Task: estimate the PBEsol result for a (100)-oriented surface of tetragonal NaZnP (sodium zinc phosphide) (P4/nmm) (8.0 Å thin film).
Answer: average nearest-neighbour interatomic distance 2.560 Å, vertical distance between the film's topmost and bottommost nuclei 6.006 Å and closest atom–atom distance 2.308 Å

Task: estimate the PBE result for orthorhombic Nb2O5 (niobium oxide) (Cmcm) (remark: doubtful: it includes the strain energy of another functional's geometry).
Answer: formation energy -2.7 eV per atom
In experiments on Nb2O5 (phase not stated), the formation enthalpy is -1903.3 kJ/mol.

Q: What does PBEsol give for alpha-quartz GeO2 (0001) (P3_221) (5.7 Å thin film)?
A: The average nearest-neighbour interatomic distance is 1.721 Å, the vertical distance between the film's topmost and bottommost nuclei is 4.818 Å and the closest atom–atom distance is 1.656 Å.

Q: What does MACE-MPA-0 (machine-learned potential) give for a (110)-oriented surface of orthorhombic IrNi2Au intermetallic (Pmmm) (8.7 Å thin film)?
A: The E_surf is 1.5 J/m2.

Q: What does SevenNet-l3i5 (machine-learned potential) give for hcp Co (10-10) (P6_3/mmc) (8.6 Å thin film)?
A: The E_surf is 2.0 J/m2.
In experiments on Co (β (HCP), P63/mmc), the mean surface energy is 2.1 J/m².

Q: What does rev-vdW-DF2 give for the point defect As_{O} (site 3 of 3) in tetragonal MgPb2O3 (magnesium lead oxide) (P4mm) (As doping level: 8.33%) (remark: doubtful: the moment doesn't fit the electron count, so bands are partly filled on this k-mesh)?
A: The net magnetic moment of the simulation cell (spin only) is 0.875 μ_B and the maximum local spin moment is 0.236 μ_B.

Q: What does EAM (force field) give for monoclinic PtCu2Al2 intermetallic (C2/m) (remark: without LO-TO splitting)?
A: The top zone-centre optical mode is 311 cm⁻¹.

Task: estimate the RPBE result for trigonal Hf2TiC3 (hafnium titanium carbide) (P-3m1).
Answer: density of states within about 0.4 eV of the Fermi energy 0.148 states/eV per atom